monoclinic ZrO₂ [P2₁/c], Zr-site Be, charge -1, spin 1/2, about C1 symmetry, nucleus: Zr with 7 O at 2.04 to 2.27 Å, 2.27 Å from the atom with the most spin by DD-PBE0 on HSE06 geometries (remark: this charge is never the stable one) → quadrupolar coupling constant of ⁹¹Zr -25.2 MHz, N↑ − N↓ in the atom's Voronoi cell -0.005 electrons
hafnium zirconium oxide (HfZrO₄) [Pc], Hf-site Ta paired with an O-site vacancy, polar orthorhombic phase, Hf and Zr in alternate (001) planes, charge -2, spin 1/2, on the O site with 1 Hf and 2 Zr at a mean 2.11 Å, about C1 symmetry, nucleus: Zr with 6 O at 2.16 to 2.46 Å and 1 Ta at 2.83 Å, 2.83 Å from the atom with the most spin by DD-PBE0 on HSE06 geometries (remark: not checked against measurements) → quadrupolar coupling constant of ⁹¹Zr -47.3 MHz
zircon (ZrSiO₄), H interstitial paired with the H interstitial, charge +1, spin 1/2, about C1 symmetry, nucleus: Zr with 8 O at 2.16 to 2.49 Å, with the most spin by r²SCAN on HSE06 geometries (remark: not checked against measurements; this charge is never the stable one) → quadrupolar coupling constant of ⁹¹Zr -52.4 MHz